Within DFT-HSE06, MgMoF$_{6}$ (#163) (+1.6% biaxial strain in the (0001) plane, other dimensions held) is found to have an avg. NN distance r$_{NN}$ of 1.962 Å, a d$_{min}$(F–first shell) of 1.955 Å and a distance from fluorine to the furthest atom in its first coordination sphere of 2.010 Å. Ba2IrPdO6 (Fm-3m) (on the lattice of Ba2IrNiO6) was studied in DFT-PBEsol (remark: doubtful), where its avg. NN distance r$_{NN}$ equals 2.132 Å and its Pd-site bond length averaged over the 6 nearest neighbours equals 2.036 Å. TaCr$_{2}$B$_{4}$ (#71) (on the lattice of VCr2B4) was studied in DFT-r2SCAN, where its avg. NN distance r$_{NN}$ equals 1.926 Å and its Ta-site bond length averaged over the 12 nearest neighbours equals 2.314 Å. W$_{3}$Co$_{4}$Ag (#156) (on the lattice of Ti3Co4Ag) was studied in DFT-PBEsol, where its avg. NN distance r$_{NN}$ equals 2.492 Å and its W-site bond length averaged over the 12 nearest neighbours equals 2.709 Å. NaHg$_{2}$GaSe$_{3}$S (#8) (on the lattice of AgHg2GaSe3S) was studied in DFT-r2SCAN, where its avg. NN distance r$_{NN}$ equals 2.442 Å and its Na-site bond length averaged over the 4 nearest neighbours equals 2.724 Å. Nb$_{3}$Ga$_{2}$ (#127) (on the lattice of Nb3Sn2) was studied in DFT-r2SCAN, where its avg. NN distance r$_{NN}$ equals 2.727 Å and its Ga-site bond length averaged over the 9 nearest neighbours equals 2.837 Å. Within DFT-r2SCAN, TaSbRh$_{6}$ (#123) (-3.6% uniaxial strain along [110], other dimensions held) is found to have an avg. NN distance r$_{NN}$ of 2.654 Å, a d$_{min}$(Rh–first shell) of 2.654 Å and a distance from rhodium to the furthest atom in its first coordination sphere of 2.775 Å. Pb$_{2}$SnTiO$_{6}$ (#225) (+2.25% biaxial strain in the (001) plane, other dimensions held) was studied in DFT-r2SCAN, where its avg. NN distance r$_{NN}$ equals 2.169 Å, its d$_{min}$(O–first shell) equals 1.956 Å and its distance from oxygen to the furthest atom in its first coordination sphere equals 2.094 Å. Within DFT-r2SCAN, Sc2RuPd (Fm-3m) (on the lattice of Sc2RuNi) is found to have an avg. NN distance r$_{NN}$ of 2.749 Å and a Pd-site bond length averaged over the 8 nearest neighbours of 2.749 Å. Within r2SCAN+D3(BJ), TaS2 (R-3m) (+3.6% uniaxial strain along [11-20], other dimensions held) is found to have an avg. NN distance r$_{NN}$ of 2.467 Å, a d$_{min}$(S–first shell) of 2.467 Å and a distance from sulfur to the furthest atom in its first coordination sphere of 2.482 Å. CaZnAsI (R-3m) (+1.8% shear strain between [1-100] and [0001]) was studied in r2SCAN+D3(BJ), where its avg. NN distance r$_{NN}$ equals 2.790 Å, its d$_{min}$(Zn–first shell) equals 2.539 Å and its distance from zinc to the furthest atom in its first coordination sphere equals 2.569 Å. Within DFT-PBEsol, Zn2PbSe4 (I-42m) (on the lattice of Zn2SnSe4) is found to have an avg. NN distance r$_{NN}$ of 2.478 Å and a Pb-site bond length averaged over the 4 nearest neighbours of 2.673 Å. Fe7Pd2 (P-3m1) (on the lattice of Fe7Co2) was studied in DFT-PBEsol, where its avg. NN distance r$_{NN}$ equals 2.370 Å and its Pd-site bond length averaged over the 8 nearest neighbours equals 2.444 Å. Within r2SCAN+D3(BJ), GaAlNBi (Pmn21) (on the lattice of GaAlNSb) is found to have an avg. NN distance r$_{NN}$ of 2.093 Å and a Bi-site bond length averaged over the 3 nearest neighbours of 2.745 Å. Within DFT-r2SCAN, Mn$_{7}$CuO$_{8}$ (#123) (on the lattice of Mg7CuO8) is found to have an avg. NN distance r$_{NN}$ of 2.062 Å and a Mn-site bond length averaged over the 6 nearest neighbours of 2.099 Å. Within DFT-r2SCAN, LaFeC$_{2}$ (#9) (on the lattice of CeFeC2) is found to have an avg. NN distance r$_{NN}$ of 1.834 Å and a La-site bond length averaged over the 14 nearest neighbours of 2.824 Å. SO$_{2}$ (#41) (+1.6% uniaxial strain along [100], other dimensions held) was studied in HSE06+D3, where its avg. NN distance r$_{NN}$ equals 1.423 Å, its d$_{min}$(O–first shell) equals 1.423 Å and its distance from oxygen to the furthest atom in its first coordination sphere equals 1.423 Å. Within DFT-r2SCAN, ZrScCu (#129) (on the lattice of ZrTiCu) is found to have an avg. NN distance r$_{NN}$ of 2.705 Å and a Sc-site bond length averaged over the 8 nearest neighbours of 2.878 Å. Within DFT-r2SCAN, In3Al2N2As3 (R3m) (on the lattice of In3Al2N2P3) is found to have an avg. NN distance r$_{NN}$ of 2.212 Å and an As-site bond length averaged over the 4 nearest neighbours of 2.425 Å. Within DFT-r2SCAN, Ca$_{3}$Au$_{2}$Cd$_{2}$Sb$_{4}$ (#164) (on the lattice of Ca3Au2Zn2Sb4) is found to have an avg. NN distance r$_{NN}$ of 2.878 Å and a Cd-site bond length averaged over the 4 nearest neighbours of 2.870 Å. NiC2N2SeS (Cm) (spins 120° spiral) was studied in rev-vdW-DF2, where its avg. NN distance r$_{NN}$ equals 1.438 Å. Within DFT-PBEsol, ScPd$_{3}$ (#221) (on the lattice of CmPd3) is found to have an avg. NN distance r$_{NN}$ of 2.890 Å and a Sc-site bond length averaged over the 12 nearest neighbours of 2.890 Å. Within r2SCAN+D3(BJ), ReVMo$_2$S$_8$ (Imm2) ((010) biaxial strain, ε$_∥$ = +2.4%, ε$_⊥$ = 0) is found to have an avg. NN distance r$_{NN}$ of 2.391 Å, a d$_{min}$(Re–first shell) of 2.387 Å and a distance from rhenium to the furthest atom in its first coordination sphere of 2.393 Å. Ti$_{2}$CoPtSi$_{2}$ (#160) (on the lattice of Ti2CoNiSi2) was studied in DFT-r2SCAN, where its avg. NN distance r$_{NN}$ equals 2.335 Å and its Pt-site bond length averaged over the 7 nearest neighbours equals 2.444 Å. VBr$_{2}$I (#40) (spins up-down-up-down) was studied in rev-vdW-DF2, where its avg. NN distance r$_{NN}$ equals 2.579 Å. Within DFT-r2SCAN, Ti$_{2}$InSi (#123) (on the lattice of Ti2InGa) is found to have an avg. NN distance r$_{NN}$ of 2.755 Å and a Si-site bond length averaged over the 12 nearest neighbours of 2.771 Å. Within DFT-PBEsol, Cs$_{2}$MoBr$_{5}$I (#107) (-2.25% biaxial strain in the (001) plane, other dimensions held) is found to have an avg. NN distance r$_{NN}$ of 2.819 Å, a d$_{min}$(Cs–first shell) of 3.733 Å and a distance from cesium to the furthest atom in its first coordination sphere of 3.752 Å. Fe$_{3}$PtNi$_{2}$ (#65) (+2.4% shear strain between [001] and [100]) was studied in DFT-PBEsol, where its avg. NN distance r$_{NN}$ equals 2.486 Å, its d$_{min}$(Fe–first shell) equals 2.456 Å and its distance from iron to the furthest atom in its first coordination sphere equals 2.590 Å. Ga$_{2}$AlAs$_{3}$ (#36) (-1.5% uniaxial strain along [100], other dimensions held) was studied in DFT-HSE06, where its avg. NN distance r$_{NN}$ equals 2.438 Å, its d$_{min}$(As–first shell) equals 2.435 Å and its distance from arsenic to the furthest atom in its first coordination sphere equals 2.460 Å. Within r2SCAN+rVV10, Ge$_{2}$Al$_{2}$S$_{5}$ (#164) (on the lattice of Ge2Ga2S5) is found to have an avg. NN distance r$_{NN}$ of 2.509 Å and an Al-site bond length averaged over the 3 nearest neighbours of 2.344 Å. CaCuAsF (#129) (on the lattice of SrCuAsF) was studied in DFT-r2SCAN, where its avg. NN distance r$_{NN}$ equals 2.439 Å and its Ca-site bond length averaged over the 4 nearest neighbours equals 2.418 Å. Y$_{2}$SeO$_{6}$ (#121) (-3% biaxial strain in the (110) plane, other dimensions held) was studied in DFT-r2SCAN, where its avg. NN distance r$_{NN}$ equals 1.891 Å, its d$_{min}$(Y–first shell) equals 2.221 Å and its distance from yttrium to the furthest atom in its first coordination sphere equals 2.238 Å.